Compound & Space group & System & Theory & Remark & Result \\
\hline
Al5 Fe1 Hf1 & P4/mmm & at 10 GPa & WC & - & density of states within about 0.2 eV of the Fermi level 0.365 states/eV per atom \\
Pd1 S1 & P6$_{3}$/mmc & -1% biaxial strain in the (0001) plane & LDA & - & density of states within about 0.2 eV of the Fermi level 0.479 states/eV per atom; energy relative to the unstrained cell 1.850 meV/atom; mean in-plane stress, positive in tension -1.692 GPa \\
Al3 Fe2 & I4/mmm & - & rev-vdW-DF2 & doubtful & density of states within about 0.2 eV of the Fermi level 0.955 states/eV per atom \\
B1 Ni2 Rh4 Ti2 & I4/mmm & +2% uniaxial strain along [110] & HSE06 & - & density of states within about 0.2 eV of the Fermi level 0.471 states/eV per atom; energy relative to the unstrained cell 2.967 meV/atom; uniaxial stress, positive in tension 4.064 GPa \\